| Crystal | Symmetry | Theory | Closest Ni–Br contact distance [Å] | Closest Ag–Br contact distance [Å] |
|---|---|---|---|---|
| rhombohedral Ag₆NiBr₁₂ | R3̄ | r2SCAN+U+rVV10 | 2.55 | 2.59 |